crystal & case & method & remark & quadrupole coupling C_Q of ¹⁷O [MHz] \\
\hline
low-density a-InGaZnO$_4$ (ρ = 5.24 g/cm³) & O atom (bonded to 2 In and 1 Zn; 2.87 Å from the defect) at an O vacancy holding two H (charge +2; as one H on metal and a hydroxyl; the missing O was bonded to 2 Ga and 1 Zn; nearest metals Ga at 1.8 Å, Zn at 2.0 Å, Ga at 2.7 Å, Zn at 3.1 Å and Zn at 3.6 Å) & LAK on r2SCAN geometries & such values missed their lab check; a learned potential made the glass & -3.63 \\